Calculated properties

NiSi$_2$/Ga$_2$AsSb(001) metal-semiconductor junction / r2SCAN with HSE06 band edges (remark: this method failed a lab check: a barrier's change between two contacts on one III–V crystal; this method failed a lab check: a barrier's change between two nitrides or other such compounds on Si or Ge) / electron barrier 0.156 eV / hole barrier 0.256 eV
Er$_3$Si$_5$/AlGaSb$_2$(001) metal-semiconductor junction / r2SCAN with HSE06 band edges (remark: this method failed a lab check: a barrier's change between two contacts on one III–V crystal; this method failed a lab check: a barrier's change between two nitrides or other such compounds on Si or Ge; 4f levels left out) / electron barrier 0.368 eV / hole barrier 0.480 eV
Pnma Nb$_2$C(100)/P-3m1 MgAl$_2$C$_2$(10-11) / r2SCAN+rVV10 with HSE06 band edges (remark: this method failed a lab check: a barrier's change between two metals on one substrate) / electron barrier 1.38 eV / hole barrier 1.15 eV
Fm-3m Au(110)/R-3 CaSnO$_3$(01-12) / r2SCAN+rVV10 with HSE06 band edges (remark: this method failed a lab check: a barrier's change between two metals on one substrate) / electron barrier 1.71 eV / hole barrier 3.09 eV
Fm-3m Ca(100) on C2/c Y2SiO5(11-1) / r2SCAN+rVV10 with HSE06 band edges (remark: this method failed a lab check: a barrier's change between two metals on one substrate) / electron barrier 1.17 eV / hole barrier 5.39 eV
P-3m1 Sc$_2$C(0001)/C2/c Y$_2$SiO$_5$(20-1), fit 2 / r2SCAN+rVV10 with HSE06 band edges (remark: this method failed a lab check: a barrier's change between two metals on one substrate) / electron barrier 1.45 eV / hole barrier 5.11 eV
single-layer SnO in contact with TaN(100) / r2SCAN+rVV10 with HSE06 band edges (remark: the sheet didn't stay whole; this method failed a lab check: a barrier's change between two contacts, against spectra) / electron barrier 1.81 eV / hole barrier 2.18 eV
GaN covered by a-Ti$_{0.7}$Si$_{0.3}$O$_2$ / r2SCAN with hybrid band edges (remark: a learned potential made the glass; this method failed a lab check: barrier for electrons) / electron barrier 1.27 eV
Fm-3m TiC(100)/F-43m CdSe(100) / r2SCAN+rVV10 with HSE06 band edges (remark: this method failed a lab check: a barrier's change between two metals on one substrate) / electron barrier 0.571 eV / hole barrier 0.820 eV
Sn(100) on ZrO$_2$(001) (tetragonal zirconia structure) / r2SCAN+rVV10 with HSE06 band edges / electron barrier 1.26 eV
P6$_3$/mmc Mg(0001)/R-3m B$_6$O(01-12), fit 2 / r2SCAN+rVV10 with HSE06 band edges (remark: this method failed a lab check: a barrier's change between two metals on one substrate) / electron barrier 0.973 eV / hole barrier 1.83 eV
Fm-3m Ni(110)/F-43m GaSb(110) / r2SCAN+rVV10 with HSE06 band edges (remark: this method failed a lab check: a barrier's change between two metals on one substrate) / electron barrier 0.459 eV / hole barrier 0.155 eV
Fm-3m LaSe(100)/P-4m2 CdZnTe$_2$(100) [zincblende (110)] / r2SCAN+rVV10 with HSE06 band edges (remark: this method failed a lab check: a barrier's change between two metals on one substrate) / electron barrier 0.249 eV / hole barrier 1.28 eV
Fm-3m Al(110)/Ia-3 Mg$_3$P$_2$(110) / r2SCAN+rVV10 with HSE06 band edges (remark: this method failed a lab check: a barrier's change between two metals on one substrate) / electron barrier 0.411 eV / hole barrier 1.82 eV
monolayer α-In2Se3 (octahedral In down) on Ta2Se / r2SCAN+rVV10 with HSE06 band edges (remark: this method failed a lab check: a barrier's change between two contacts, against spectra) / electron barrier -0.431 eV / hole barrier 1.97 eV
monolayer WSSe (S side down) on Pd(110) / r2SCAN+rVV10 with HSE06 band edges (remark: this method failed a lab check: a barrier's change between two contacts, against spectra) / electron barrier 0.892 eV / hole barrier 1.04 eV
I4/mmm SrGa$_4$(103)/Pnma Cs$_2$S(101) / r2SCAN+rVV10 with HSE06 band edges (remark: this method failed a lab check: a barrier's change between two metals on one substrate) / electron barrier 1.91 eV / hole barrier 1.31 eV
Im-3m Fe(110)/P-4m2 AlGaAs$_2$(100) [zincblende (110)] / r2SCAN+rVV10 with HSE06 band edges (remark: this method failed a lab check: a barrier's change between two metals on one substrate) / electron barrier 0.736 eV / hole barrier 1.01 eV
Pm-3m LaSn3(111) on R3m InSe(0001) / r2SCAN+rVV10 with HSE06 band edges (remark: this method failed a lab check: a barrier's change between two metals on one substrate) / electron barrier -0.344 eV / hole barrier 1.47 eV
Pm-3m Ba$_3$SnO(100)/P4$_2$/nmc ZrO$_2$(100) / r2SCAN+rVV10 with HSE06 band edges (remark: this method failed a lab check: a barrier's change between two metals on one substrate) / electron barrier 1.27 eV / hole barrier 4.42 eV
RbLaS2(0001) covered by Ta(110) / r2SCAN+rVV10 with HSE06 band edges (remark: this method failed a lab check: a barrier's change between two metals on one substrate) / electron barrier 3.08 eV / hole barrier 0.344 eV
Pnma SrRuO$_3$(010)/Cm InGa$_3$N$_4$(010) [wurtzite (11-20)] / r2SCAN+rVV10 with HSE06 band edges (remark: this method failed a lab check: a barrier's change between two metals on one substrate) / electron barrier 0.822 eV / hole barrier 1.37 eV
P63/mmc Nb4AlC3(0001) on I-42d AgGaSe2(110) / r2SCAN+rVV10 with HSE06 band edges (remark: this method failed a lab check: a barrier's change between two metals on one substrate) / electron barrier 0.0409 eV / hole barrier 1.35 eV
I4/mmm NbGa$_3$(001)/Cm B$_4$C(010) / r2SCAN+rVV10 with HSE06 band edges (remark: this method failed a lab check: a barrier's change between two metals on one substrate) / electron barrier 2.15 eV / hole barrier 1.63 eV
I4/mcm Ta2Ni(211) on I4/mmm Li2CN2(213) / r2SCAN+rVV10 with HSE06 band edges (remark: this method failed a lab check: a barrier's change between two metals on one substrate) / electron barrier 1.86 eV / hole barrier 3.06 eV
P-6m2 WC(10-10)/P3$_2$21 SiO$_2$(10-10), fit 4 / r2SCAN+rVV10 with HSE06 band edges (remark: this method failed a lab check: a barrier's change between two metals on one substrate) / electron barrier 3.46 eV / hole barrier 4.41 eV
Pnma Ir2Si(010) on Pca21 HfO2(100) / r2SCAN+rVV10 with HSE06 band edges (remark: this method failed a lab check: a barrier's change between two metals on one substrate) / electron barrier 2.03 eV / hole barrier 4.01 eV
Pb(111) on BaWO$_4$(001) (scheelite type) / r2SCAN+rVV10 with HSE06 band edges / electron barrier 1.94 eV
P4/mbm Ta$_3$B$_2$(111)/P6$_3$/mmc LaSeF(10-12), fit 2 / r2SCAN+rVV10 with HSE06 band edges (remark: this method failed a lab check: a barrier's change between two metals on one substrate) / electron barrier -0.0707 eV / hole barrier 2.52 eV
Pnma CoB(210)/Fd-3m C(100) / r2SCAN+rVV10 with HSE06 band edges (remark: this method failed a lab check: a barrier's change between two metals on one substrate) / electron barrier 4.17 eV / hole barrier 1.13 eV
Fm-3m Cu(111)/R-3 ScCl$_3$(0001) / r2SCAN+rVV10 with HSE06 band edges (remark: this method failed a lab check: a barrier's change between two metals on one substrate) / electron barrier 1.00 eV / hole barrier 4.15 eV
Fm-3m Cu(111)/Pmn2$_1$ Ag$_3$PS$_4$(100) / r2SCAN+rVV10 with HSE06 band edges (remark: this method failed a lab check: a barrier's change between two metals on one substrate) / electron barrier 0.693 eV / hole barrier 1.60 eV